{"formula": "PdAl (2 0 1)", "sg": "P2₁3", "case": "outer planes as cut: Al/Al/Pd/Pd at depths of 0.0/0.3/0.5/0.7 Å", "xc": "optB88-vdW//rev-vdW-DF2", "remark": "not checked against measurements", "γ_surf [J m-2]": 1.88}